According to r²SCAN shifted to the HSE06 gap, monoclinic Cu1 S3 Sc1 Sr1 (space group C2/m) has a refractive index at long wavelengths of 2.56, an electronic permittivity of 6.56, a refractive index at 589 nm of 2.82, a birefringence at long wavelengths of 0.060, a birefringence at 589 nm of 0.113 and an onset of direct absorption at 1 per μm of 2.34 eV.
At the r²SCAN+rVV10 shifted to the HSE06 gap level, monoclinic C6H8N2O4 (space group P21/c) shows a refractive index at long wavelengths of 1.91, an electronic permittivity of 3.67, a refractive index at 589 nm of 2.16, a birefringence at long wavelengths of 0.497, a birefringence at 589 nm of 0.901 and a Abbe number of 3.0.
At the r²SCAN+rVV10 shifted to the HSE06 gap level, Rb2CdUSe4 (space group P2/m) shows a refractive index at long wavelengths of 2.24, an electronic permittivity of 5.00, a refractive index at 589 nm of 2.35, a birefringence at long wavelengths of 0.173, a birefringence at 589 nm of 0.248 and an onset of direct absorption at 1 per μm of 2.91 eV.
According to r²SCAN+U shifted to the HSE06 gap, FeAsO4 (space group Imma) has a refractive index at long wavelengths of 1.88, an electronic permittivity of 3.54, a refractive index at 589 nm of 1.94, a birefringence at long wavelengths of 0.111, a birefringence at 589 nm of 0.123 and a Abbe number of 19.
According to r²SCAN shifted to the HSE06 gap, trigonal Ba1 Mg1 O8 Si2 Sr2 (space group P-3m1) has a refractive index at long wavelengths of 1.74, an electronic permittivity of 3.04, a refractive index at 589 nm of 1.76, a birefringence at long wavelengths of 0.033, a birefringence at 589 nm of 0.035 and a Abbe number of 62.
At the r²SCAN+rVV10 shifted to the HSE06 gap level, ScUS4 (space group C2/m) shows a refractive index at long wavelengths of 2.55, an electronic permittivity of 6.51, a refractive index at 589 nm of 2.80, a birefringence at long wavelengths of 0.439, a birefringence at 589 nm of 0.612 and an onset of direct absorption at 1 per μm of 2.34 eV.
According to r²SCAN+rVV10 shifted to the HSE06 gap, C5H10Cl2O2 (space group Cc) has a refractive index at long wavelengths of 1.61, an electronic permittivity of 2.59, a refractive index at 589 nm of 1.62, a birefringence at long wavelengths of 0.062, a birefringence at 589 nm of 0.065 and a Abbe number of 68.
Experiment gives CaF2 (Fm-3m) a refractive index of 1.4 (at 4000 nm) and a size of the birefringence of 0.0025 (evaporated film, from columnar microstructure, optic axis normal to film). Experiment gives CaF2 (fluorite, Fm-3m) an electronic permittivity of 2.06 (at optical frequencies). At the r²SCAN shifted to the HSE06 gap level, CaF2 (space group P-62m) shows a refractive index at long wavelengths of 1.51, an electronic permittivity of 2.27, a refractive index at 589 nm of 1.51, a birefringence at long wavelengths of 0.011, a birefringence at 589 nm of 0.012 and a Abbe number of 110.